[HSE06] HfO2/SiO2 on Si0.75Ge0.25(001) strained to Si, added C atom (bonded to 1 H at 1.11 Å and 3 Si at 1.96 to 1.97 Å; 2.8 Å into the Si0.75Ge0.25 from the Si0.75Ge0.25/SiO2 interface at the channel's upper face) at C on Si's site with added H (charge 0; spin moment 1 μB; 3.1 Å into the Si0.75Ge0.25 from the Si0.75Ge0.25/SiO2 interface at the channel's upper face) in a stack (remark: one small model of the interface; the alloy is an ordered stand-in): ground-state IAO charge of C = -0.82 e